Computed values

When the reaction O-Ta(NMe2)2(OH)2* + H2O → O-Ta(NMe2)(OH)3* + HNMe2 (co-reactant's ligand exchange; following O-H* + Ta(NMe2)5 → O-Ta(NMe2)4* + HNMe2 and then O-Ta(NMe2)4* + H2O → O-Ta(NMe2)3(OH)* + HNMe2 and then O-Ta(NMe2)3(OH)* + H2O → O-Ta(NMe2)2(OH)2* + HNMe2; the grafted Ta is bonded to one O and one OH of the surface) on (101)-oriented alpha-cristobalite SiO2 with a silanol number of 4.9 OH/nm2 (all single silanols) (periodic cell with a 1.63 nm² cross section) is calculated with transition-state theory on RPBE//r2SCAN+rVV10 (remark: r2SCAN+rVV10 missed its lab check on barriers), the log10 of the barrier-crossing rate in s⁻¹ per vacant site from the gas phase at 200 °C and 1 Torr is -0.6, the log10 of the barrier-crossing rate in s⁻¹ per vacant site from the gas phase at 300 °C and 1 Torr is -0.2, the log10 of the barrier-crossing rate in s⁻¹ per vacant site from the gas phase at 400 °C and 1 Torr is 0.0, the log10(k/s⁻¹) from the adsorbed state at 100 °C is 7.3 and the log10(k/s⁻¹) from the adsorbed state at 200 °C is 8.4.

When the reaction TaF* → Ta* + F* on Al-terminated Al3Ta(110) precovered with 8.6 F per nm² (1.4 nm² cell) is calculated with harmonic transition-state theory on rev-vdW-DF2 (remark: this method missed its lab check on clean surfaces' barriers; the surface itself rearranges; the layer rearranges into a higher form than its reference, and a lower one may exist; the barrier may be too high, as the path starts above the reactants' lowest state; the saddle has no imaginary mode on a rigid slab; may be too fast, as any rise to the separated fragments isn't counted), the log10 k_fwd (s⁻¹) at 200 °C is -11.4, the log10 k_fwd (s⁻¹) at 300 °C is -7.2 and the log10 k_fwd (s⁻¹) at 400 °C is -4.3.

We ran r2SCAN-D4/SMD//B3LYP-D4 on the aqueous cleavage of the Hf-O bond of Hf(OSiH3)2(OH)-OSiH3 (a cluster model of a silicate of Hf) by OH⁻ (3 further explicit waters, etchant at 1 mol/L, hydrolysis) (remark: this method missed its lab check; the metal has fewer neighbors than in many solids, so may react far more easily than its film; the metal may hold too few waters; ωB97M-V's barriers on metals are below measured ones; forms with a further bridge, which can be much lower, were left out) and found that its maximum Gibbs energy rise from the reactants or any minimum to a later transition state at 25 °C is 58.8 kJ mol⁻¹ and its common logarithm of the transition-state theory (TST) rate per bond per second in 1 molar etchant at 25 °C is 2.5.

We ran LAK on r2SCAN geometries on a Zn atom (bonded to 4 O; 3.21 Å from the defect) at an O vacancy holding one H (charge -1; as H on metal; the missing O was bonded to 4 Zn; nearest metals Zn at 1.7 Å, Zn at 1.8 Å, Zn at 1.9 Å, Zn at 2.1 Å and Zn at 3.2 Å) in amorphous In-Zn oxide (In:Zn = 1:5) (remark: such values missed their lab check; a learned potential made the glass; it may ionize in a larger cell; metals trap two of the electrons, and in HSE06 such forms are almost never as stable as charge +1) and found that its ⁶⁷Zn quadrupole coupling C_Q (eQV_zz/h) is 30.5 MHz.

When an O atom (bonded to 3 In; 3.09 Å from the defect) at an O vacancy (charge 0; the missing O was bonded to 3 In and 1 Ga; nearest metals Ga at 1.6 Å, In at 2.1 Å, In at 2.3 Å, In at 2.6 Å and In at 3.2 Å) in amorphous In-Ga-O with In:Ga = 1:1 is calculated with r2SCAN (remark: such values missed their lab check; a learned potential made the glass), the C_Q(¹⁷O) is 6.16 MHz and the η (EFG) is 0.37.

We ran transition-state theory on r2SCAN+rVV10 on the etch step (*N)SiCl3 + HF(g) → *NH + SiCl3F(g) (HF breaking the last Si-N back bond; once the site has reacted with 2 HCl) on β-Si3N4(0001) (Cl: 6.0 nm⁻², NH: 6.0 nm⁻²) (periodic slab with a lateral area of 1.50 nm²) (remark: this method missed its lab check on barriers; a higher saddle may lie on the way; includes the strain of a crowded layer) and found that its log₁₀ of the barrier-crossing rate (s⁻¹ per free site) from the gas phase at 25 °C and 1 Torr is -5.2, its log₁₀ of the barrier-crossing rate (s⁻¹ per free site) from the gas phase at 250 °C and 1 Torr is -2.0, its log₁₀ of the barrier-crossing rate (s⁻¹ per free site) from the gas phase at 600 °C and 1 Torr is -0.3, its log10(k/s⁻¹) for barrier crossing from the adsorbed state at 25 °C is -0.1, its log10(k/s⁻¹) for barrier crossing from the adsorbed state at 250 °C is 5.0 and its log10(k/s⁻¹) for barrier crossing from the adsorbed state at 600 °C is 7.8.

We ran HISS on interstitial hydrogen near the interface between amorphous Al2O3 and monolayer WSe2 (monolayer WSe2, 0.4 Å from interface 2, O CN = 1 at q = +1, Al CN = 2 at q = -1) (remark: one site in one model; its depth differs with its charge; the same calculation in HSE06 missed its lab check) and found that its E_t − E_V (+1/-1, ML WSe2) is 1.44 eV.

When a WS2 monolayer on a polar CuBiP2S6 monolayer (2×2-on-1×1 heterostructure, misfit strain in the polar layer, its Cu side in contact, its dipole directed toward WS2) is calculated with optB86b-vdW (remark: not checked against measurements; this method probably binds layers somewhat too strongly), the binding energy per area between adjacent layers is 20.79 meV Å⁻².